Task: estimate the r2SCAN+rVV10 result for IrTe6I3 (space group R-3c).
Answer: mn* parallel to the (001) plane 0.46 m₀ and electron m* (∥ c) 0.17 m₀

Task: estimate the r2SCAN meta-GGA result for PdYLaSe₃ (space group P2₁/m, #11).
Answer: me* at 6° from the (100) plane normal 0.26 m₀, effective mass of electrons along the crystallographic b axis 0.35 m₀ and electron effective mass me* at 6° from c 1.9 m₀

Task: estimate the r2SCAN meta-GGA result for sodium orthotitanate (space group P1̄, #2).
Answer: me* at 10° from the (100) plane normal 0.57 m₀, effective electron mass at 19° to the b* axis 0.58 m₀ and electron effective mass me* at 15° from c 0.77 m₀

Q: What does r2SCAN+rVV10 give for beta-cesium tin iodide?
A: The mn* parallel to the (001) plane is 0.95 m₀ and the electron m* (∥ c) is 0.049 m₀.

Q: What does r2SCAN+rVV10 give for BeK₄As₂ (space group R3̄m, #166)?
A: The mn* parallel to the (001) plane is 0.29 m₀ and the electron m* (∥ c) is 0.30 m₀.

Task: estimate the r2SCAN+rVV10 result for Na2BiNpSe4 (space group P2/m).
Answer: effective mass of electrons along the crystallographic b axis 0.19 m₀, electron effective mass at 4° from the a axis 0.50 m₀ and me* (4° from c*) 0.90 m₀

Q: What does r2SCAN meta-GGA give for lanthanum orthotellurate (space group P2₁/c, #14)?
A: The effective mass of electrons along the crystallographic b axis is 0.89 m₀, the electron effective mass along a is 0.99 m₀ and the conduction-band effective mass normal to the (001) plane is 1.2 m₀.

Task: estimate the r2SCAN+rVV10 result for C14H20O2 (space group P-1).
Answer: electron effective mass at 12° from the a axis 2.3 m₀, me* (18° from c*) 12 m₀ and electron effective mass at 19° from the b axis 25 m₀

Q: What does r2SCAN+rVV10 give for Ca₂SrP₂ (space group P3̄m1, #164)?
A: The mn* parallel to the (001) plane is 0.78 m₀ and the electron m* (∥ c) is 0.88 m₀.

Q: What does r2SCAN+rVV10 give for NpSc₃Tl₄Te₈ (space group R3̄m, #166)?
A: The mn* parallel to the (001) plane is 0.68 m₀ and the electron m* (∥ c) is 29 m₀.

Task: estimate the r2SCAN+rVV10 result for C₁₄H₁₀S₅ (space group P1̄, #2).
Answer: me* at 4° from the (100) plane normal 1.0 m₀, electron effective mass at 2° from the b axis 3.0 m₀ and conduction-band effective mass normal to the (001) plane 38 m₀

Task: estimate the r2SCAN meta-GGA result for Na₂KAsO₄ (space group I4̄2m, #121).
Answer: mn* parallel to the (001) plane 0.47 m₀ and electron m* (∥ c) 0.46 m₀